DFT results

Formula; System; Method; ΔZPE_ads before reaction [eV]; Zero-point vibrational contribution to the energy of reaction, from isolated reactants to isolated products [eV]
H-covered Ge(100)-(2×1) at 1 ML (one H per dimer atom); reaction Ge-H* + Ti(OiPr)4 → Ge-Ti(OiPr)3* + iPrOH (ligand exchange on a hydrogen-ended surface), 1.28 nm² cell; r2SCAN+rVV10; 0.00; 0.10